* TaRh2Al (space group P4/mmm): PET-OMat-S (machine-learned potential) ΔHf -0.8 eV per atom
* LiSr2NTe (space group P4/mmm): r²SCAN ΔHf -1.2 eV per atom
* Tl2MnSnSe4 (space group I-42m): r²SCAN ΔHf -0.6 eV per atom
* Sc2CF2 (space group P-3m1): HSE06+D3(BJ) ΔHf -2.7 eV per atom
* Y10ZnIn (space group I4/mmm): TM (remark: doubtful: it includes the strain energy of another functional's geometry) ΔHf -0.1 eV per atom
* Sr2CuZn (space group R3m): GGA-PBEsol ΔHf -0.1 eV per atom
* Ge2Sn5C (space group Amm2): HSE ΔHf 0.5 eV per atom
* LiCuGa2O4 (space group P-6m2): r²SCAN ΔHf -1.7 eV per atom
* Cd2ZnF6 (space group P-3m1): mBEEF ΔHf -2.3 eV per atom
* ordered Hf0.5Zr0.5Si (space group Amm2): DFT-LDA ΔHf -1.0 eV per atom
* Cd2In2O5 (space group R3m): MACE-MPA-0 (machine-learned potential) ΔHf -1.4 eV per atom
* Cu6TaVSe8 (space group P-4m2): PET-OMat-S (machine-learned potential) ΔHf -0.5 eV per atom
* ordered HgSe0.6Te0.4 (space group Imm2): SevenNet-0+D3(BJ) (machine-learned potential) ΔHf -0.1 eV per atom
* RhNiSi4 (space group R-3m): TPSS ΔHf -0.4 eV per atom
* La2ScZn (space group P4mm): GGA-PBEsol ΔHf -0.1 eV per atom
* WPd3 (space group P63/mmc): HSE ΔHf 0.0 eV per atom